Calculated properties

According to LDA, a (11-20)-oriented surface of AuCu2InSn4 (space group P-3m1, No. 164) (10.8 Å film) (remark: doubtful: it includes the strain energy of another functional's geometry) has a surface energy γ of 0.87 J/m^2.

At the EAM (force field) level, a (100)-oriented surface of Ni2AuCu (space group I-4m2, No. 119) (5.5 Å film) shows a surface energy γ of 1.49 J/m^2.

According to BEEF-vdW, the (010) surface of Ba3MoO6 (space group C2/m) (9.1 Å film) (remark: doubtful: it includes the strain energy of another functional's geometry) has a surface energy γ of 0.83 J/m^2.

According to r2SCAN, a (10-10)-oriented surface of MnCoGe (space group P63/mmc, No. 194) (3.5 Å film) (remark: doubtful) has a surface energy γ of 1.68 J/m^2.